Calculated properties

Crystal & Space group & Functional & Shear modulus [GPa] & Modulus of elasticity [GPa] & Lateral contraction ratio ν & Crystal density [g/cm^3] & Hydrostatic bulk modulus [GPa] & Universal anisotropic index \\
\hline
Ba2PdCuSn4 & Amm2 & r2SCAN & 29.7 & 75.4 & 0.27 & 6.88 & 53.0 & 0.34 \\
KNaNdTaO5 & P4/nmm & r2SCAN & 41.0 & 106 & 0.29 & 5.71 & 81.8 & 0.70 \\
orthorhombic YRhGa$_2$ & Cmcm, #63 & r2SCAN & 27.5 & 76.0 & 0.38 & 7.61 & 102 & 8.4 \\
rhombohedral C$_{16}$H$_{12}$I$_2$ & R$\bar{3}$m, #166 & r2SCAN+rVV10 & 8.4 & 20.4 & 0.22 & 2.28 & 10.9 & 0.96 \\
tetragonal MgInAlTe$_4$ & I$\bar{4}$, #82 & r2SCAN+rVV10 & 16.2 & 41.1 & 0.27 & 4.79 & 29.9 & 0.97 \\
tetragonal MgHgSn$_2$As$_4$ & I$\bar{4}$, #82 & r2SCAN+rVV10 & 24.6 & 64.4 & 0.31 & 5.71 & 56.4 & 0.80 \\
orthorhombic strontium metavanadate (SrV$_2$O$_6$) & Pnma, #62 & r2SCAN & 45.5 & 116 & 0.27 & 4.22 & 77.7 & 0.81 \\
Gd2MoO6 & I-42m & r2SCAN & 26.7 & 74.8 & 0.40 & 6.33 & 125 & 3.3 \\